Computed values

Calculations on an O atom (bonded to 3 In and 2 Zn; 3.31 Å from the defect) at an O vacancy holding one H (charge +1; as H on metal; the missing O was bonded to 3 In; nearest metals In at 1.9 Å, In at 2.3 Å, In at 2.6 Å, Zn at 3.3 Å and Zn at 3.3 Å) in a-InZnO (In:Zn = 1:1) with HSE06 on r2SCAN geometries (remark: such values missed their lab check; a learned potential made the glass; includes a lasting rearrangement of the glass; the sign means little, as η is near 1) yield a nuclear quadrupole coupling constant C_Q of ¹⁷O of 0.96 MHz.

With DFT (r2SCAN), we obtain for an O atom (bonded to 1 Ga and 3 Zn; 2.97 Å from the defect) at an O vacancy (charge +2; the missing O was bonded to 2 In and 1 Ga; nearest metals Ga at 1.8 Å, In at 2.4 Å, In at 2.6 Å, Zn at 3.2 Å and In at 3.5 Å) in a-In–Ga–Zn–O with cation ratio In:Ga:Zn = 5:1:6 (remark: such values missed their lab check; a learned potential made the glass; the sign means little, as η is near 1) a nuclear quadrupole coupling constant C_Q of ¹⁷O of 2.70 MHz and a quadrupolar asymmetry parameter ηQ of 0.98.

Calculations on an O atom (bonded to 2 In and 2 Ga; 2.76 Å from the defect) at an O vacancy (charge 0; the missing O was bonded to 3 Ga; nearest metals Ga at 1.6 Å, Ga at 2.0 Å, Ga at 2.1 Å, In at 3.3 Å and Ga at 3.4 Å) in a-InGaO (In:Ga = 1:2) with LAK on r2SCAN geometries (remark: such values missed their lab check; a learned potential made the glass; includes a lasting rearrangement of the glass) yield a nuclear quadrupole coupling constant C_Q of ¹⁷O of 2.01 MHz.

Calculations on an O atom (bonded to 2 Ga and 1 Zn; 3.23 Å from the defect) at interstitial H (charge -1; as H on metal; nearest metals Ga at 1.6 Å, Ga at 2.5 Å, Zn at 2.6 Å, Ga at 2.9 Å and Ga at 3.1 Å) in a-GaZnO (Ga:Zn = 2:1) with DFT (r2SCAN) (remark: such values missed their lab check; a learned potential made the glass; usually not the lowest form at this charge) yield a nuclear quadrupole coupling constant C_Q of ¹⁷O of -2.26 MHz and a quadrupolar asymmetry parameter ηQ of 0.74.

With DFT (r2SCAN), we obtain for an O atom (bonded to 2 In and 1 Ga; 3.71 Å from the defect) at an O vacancy holding one H (charge -1; as H on metal; the missing O was bonded to 2 In and 1 Ga; nearest metals Ga at 1.9 Å, In at 2.2 Å, In at 2.3 Å, In at 3.0 Å and In at 3.6 Å) in amorphous In-Ga oxide (In:Ga = 2:1) (remark: such values missed their lab check; a learned potential made the glass; it may ionize in a larger cell; metals trap two of the electrons, and in HSE06 such forms are almost never as stable as charge +1; includes a lasting rearrangement of the glass) a nuclear quadrupole coupling constant C_Q of ¹⁷O of 4.54 MHz and a quadrupolar asymmetry parameter ηQ of 0.17.

With HSE06 on r2SCAN geometries, we obtain for an O atom (bonded to 3 Ga; 3.09 Å from the defect) at an O vacancy (charge 0; the missing O was bonded to 3 Ga; nearest metals Ga at 1.5 Å, Ga at 1.7 Å, Ga at 2.9 Å, Ga at 3.0 Å and Zn at 3.5 Å) in a-GaZnO (Ga:Zn = 5:1) (remark: such values missed their lab check; a learned potential made the glass) a nuclear quadrupole coupling constant C_Q of ¹⁷O of 4.99 MHz.

Calculations on an O atom (bonded to 1 In, 1 Ga and 1 Zn; 2.62 Å from the defect) at interstitial H (charge -1; as H on metal; nearest metals Ga at 1.6 Å, Zn at 1.8 Å, Ga at 2.8 Å, Ga at 2.9 Å and Ga at 3.0 Å) in amorphous In-Ga-Zn oxide (In:Ga:Zn = 1:4:1) with DFT (r2SCAN) (remark: such values missed their lab check; a learned potential made the glass; usually not the lowest form at this charge) yield a nuclear quadrupole coupling constant C_Q of ¹⁷O of 5.24 MHz and a quadrupolar asymmetry parameter ηQ of 0.39.

With LAK on r2SCAN geometries, we obtain for an O atom (bonded to 3 Ga and 1 Zn; 3.04 Å from the defect) at interstitial H (charge +1; as a hydroxyl; nearest metals Ga at 2.4 Å, Ga at 2.4 Å, Zn at 2.6 Å, Zn at 2.7 Å and In at 2.8 Å) in a-In–Ga–Zn–O with cation ratio In:Ga:Zn = 1:2:1 (remark: such values missed their lab check; a learned potential made the glass) a nuclear quadrupole coupling constant C_Q of ¹⁷O of 3.38 MHz.

Calculations on an O atom (bonded to 1 In and 3 Zn; 2.82 Å from the defect) at interstitial H (charge -1; as H on metal; nearest metals In at 1.8 Å, In at 2.0 Å, Zn at 2.9 Å, Zn at 3.1 Å and In at 3.4 Å) in a-InZnO (In:Zn = 2:1) with DFT (r2SCAN) (remark: such values missed their lab check; a learned potential made the glass; usually not the lowest form at this charge) yield a nuclear quadrupole coupling constant C_Q of ¹⁷O of 1.74 MHz and a quadrupolar asymmetry parameter ηQ of 0.86.

Calculations on an O atom (neighbours In at 2.12 Å (which has 5 O), In at 2.13 Å (5 O), Zn at 2.21 Å (5 O), In at 2.36 Å (6 O); 2.03 Å from the defect) at an O vacancy holding one H (charge +1; as H on metal; the missing O was bonded to 4 In; nearest metals In at 2.0 Å, In at 2.3 Å, In at 2.5 Å, In at 2.9 Å and Zn at 3.4 Å) in a-InZnO (In:Zn = 5:1) with LAK on r2SCAN geometries (remark: such values missed their lab check; a learned potential made the glass) yield a nuclear quadrupole coupling constant C_Q of ¹⁷O of 3.06 MHz and a quadrupolar asymmetry parameter ηQ of 0.85.

Calculations on an O atom (bonded to 1 Ga and 2 Zn at 1.85 to 1.93 Å) in a-GaZnO (Ga:Zn = 1:5) (defect-free, quenched sample 6) with DFT (r2SCAN) (remark: such values missed their lab check; a learned potential made the glass) yield a nuclear quadrupole coupling constant C_Q of ¹⁷O of 3.38 MHz and a quadrupolar asymmetry parameter ηQ of 0.22.

With DFT (r2SCAN), we obtain for an O atom (bonded to 1 In, 1 Ga and 1 Zn at 1.84 to 2.05 Å) in amorphous In-Ga-Zn oxide (In:Ga:Zn = 3:2:1) (defect-free, quenched sample 5) (remark: such values missed their lab check; a learned potential made the glass) a nuclear quadrupole coupling constant C_Q of ¹⁷O of 5.43 MHz and a quadrupolar asymmetry parameter ηQ of 0.69.